## ordered ZnSe0.25Te0.75 (Pmm2)
hybrid DFT (HSE06) results
electron effective mass m*: 0.12 m_e

## CaCo2SiSn (I4mm)
DFT-PBEsol results
lowest Γ-point phonon frequency excluding acoustic modes (imaginary reported as negative): 141.7 cm⁻¹

## Ba5Sb2OTe (P4/mmm)
DFT-PBEsol results
calculated E_gap: 0.45 eV

## CdIn2SiN4 (I-42m), under 5 GPa
hybrid DFT (HSE06) results
cell length a: 4.864 Å
cell parameter along the c axis: 8.879 Å
crystallographic density Dx: 6.738 g/cm^3
mean nearest-neighbor separation: 1.903 Å
shortest center-to-vertex distance in the N coordination polyhedron: 1.744 Å
longest N–X distance (X = first-shell neighbor): 1.744 Å

## Zr2SSeTe2 (P3m1), +1% uniaxial strain along [11-20]
vdW-DF3-opt2 results
N(E) within ~0.2 eV of EF: 0.248 states/eV per atom
strain energy Es: 0.610 meV per atom
uniaxial stress (+ tensile, − compressive): 0.793 GPa

## NbW (Fd-3m), -1% uniaxial deformation along [001]
DFT (r2SCAN) results
lowest Γ-point phonon frequency excluding acoustic modes (imaginary reported as negative): 170.9 cm⁻¹

## Fe3Ni4Ga (P4/mmm)
DFT-PBEsol results
atomic volume: 11.0 Å3/atom

## CaSnAs2O8 (C2/m)
DD-RSH-CAM results
calculated E_gap: 6.60 eV

## SrSn2Ge2 (P-3m1)
DFT (LDA) results
E_form: -0.31 eV atom⁻¹

## Hf2PdAl3 (R-3m)
rev-vdW-DF2 results
remark: without LO-TO splitting
ω_max(Γ): 463 cm⁻¹

## ordered Mg0.5Zn0.5Se (R-3m), biaxial ε∥ = -1.2%, (10-10) plane
SCAN+rVV10 results
strain energy Es: 2.834 meV per atom
average in-plane stress (tensile positive): -1.833 GPa

## BaTiN2 (P4/nmm)
optPBE-vdW results
elastic tensor component C33: 132.2 GPa
elastic tensor component C44: 35.94 GPa
νH: 0.305
polycrystalline longitudinal sound velocity: 5.554 km/s
S-wave velocity of the polycrystalline material: 2.942 km/s
elastic Debye temperature θD: 386.8 K